DFT results

r²SCAN predicts that the bound vacancy–phosphorus pair in Ta (tantalum) (Im3̄m) (P in 14-fold Ta coordination) has a nearest P–Ta separation of 2.83 Å and a P offset from the closest perfect-lattice Ta position (a vacancy) of 0.00 Å.